With r²SCAN on r²SCAN+rVV10 geometries, we obtain for La in place of Zr paired with a vacancy of O at the 180° domain wall on (010) in polar orthorhombic (Pca21) ZrO2 (with the tetragonal pattern kept and the polar layers in register, charge +1, defect at (0, 0, 0) and (-0.25, -0.25, -0.25) of the non-polar parent's cell, 3-fold O site, one defect per 54 Å² of wall) (remark: not checked against measurements; the defect's form is only metastable; uncorrected for its images' field, which can attract the wall; the defect changes its form as the wall passes) a magnitude of ΔE between the domains on either side of the wall of 0.248 eV.

Calculations on Y on the Hf sublattice paired with a missing O atom at the 180° ferroelectric domain wall on (100) in polar orthorhombic (Pca2₁) Hf0.5Zr0.5O2 (with the tetragonal pattern reversed and the polar layers in register, cations ordered in planes that alternate along c, charge +1, defect at (0, 0, 0) and (-0.25, -0.25, -0.25) of the non-polar parent's cell, 3-fold O site, one defect per 51 Å² of wall) with PBEsol on r²SCAN+rVV10 geometries (remark: not checked against measurements; uncorrected for its images' field, which can attract the wall; the defect changes its form as the wall passes) yield a magnitude of ΔE between the domains on either side of the wall of 0.698 eV.

Calculations on Al in place of Hf paired with a vacancy of O at the 180° domain wall on (100) in polar orthorhombic (Pca21) Hf0.5Zr0.5O2 (with the tetragonal pattern reversed and the polar layers in register, cations ordered in planes that alternate along c, charge +1, defect at (0, 0, 0) and (0.25, -0.25, 0.25) of the non-polar parent's cell, 3-fold O site, one defect per 51 Å² of wall) with r²SCAN+rVV10 (remark: not checked against measurements; the defect changes its form as the wall passes; uncorrected for its images' field, which can attract the wall) yield a magnitude of ΔE between the domains on either side of the wall of 0.014 eV.

With LDA on r²SCAN+rVV10 geometries, we obtain for La on the Hf sublattice paired with a missing O atom at the 180° ferroelectric domain wall on (110) in polar orthorhombic (Pca2₁) Hf0.5Zr0.5O2 (with the tetragonal pattern reversed and the polar layers in register, cations ordered in planes that alternate along c, charge +1, defect at (0, 0, 0) and (0.25, -0.25, 0.25) of the non-polar parent's cell, 3-fold O site, one defect per 74 Å² of wall) (remark: not checked against measurements; the defect changes its form as the wall passes; uncorrected for its images' field, which can attract the wall) a magnitude of ΔE between the domains on either side of the wall of 0.000 eV.